L12 TaCo3, -1.5% [111] uniaxial strain by PBEsol => density of states within about 0.2 eV of the Fermi level 0.980 states/eV per atom, mean Fermi velocity 2.551 10⁵ m/s, energy relative to the unstrained cell 3.893 meV/atom, uniaxial stress, positive in tension -7.128 GPa
cubic Cd2Si in Fm-3m by TM => density of states within about 0.2 eV of the Fermi level 0.206 states/eV per atom, mean Fermi velocity 8.532 10⁵ m/s
cubic BaSrNb2O6 in Fm-3m by r2SCAN => density of states within about 0.2 eV of the Fermi level 0.245 states/eV per atom
A15 Mo3Si in Pm-3n, -1.5% [001] uniaxial strain by HSE06 (remark: doubtful) => density of states within about 0.2 eV of the Fermi level 0.371 states/eV per atom
Ti3Ni2Al in P4/mmm by r2SCAN => density of states within about 0.2 eV of the Fermi level 1.026 states/eV per atom, shear modulus (Hill average) 47.96 GPa, Young's modulus (Hill average) 129.5 GPa, elastic constant C11 185.6 GPa, elastic constant C12 122.6 GPa, elastic constant C13 118.3 GPa
Ta3Ti3In2 in I4mm by r2SCAN+SOC => density of states within about 0.2 eV of the Fermi level 0.732 states/eV per atom
orthorhombic MnB in Cmcm, (001) in-plane biaxial strain of +3% by HISS => density of states within about 0.2 eV of the Fermi level 0.232 states/eV per atom, spin polarisation near the Fermi level -20.41 %, largest spin moment on one atom 3.041 μB
V5MnFe4 in P4/mmm, +3% biaxial strain in the (001) plane, other dimensions held by PBEsol => density of states within about 0.2 eV of the Fermi level 1.179 states/eV per atom, spin polarisation near the Fermi level 55.76 %, largest spin moment on one atom 1.118 μB, energy relative to the unstrained cell 31.42 meV/atom, mean in-plane stress, positive in tension 13.73 GPa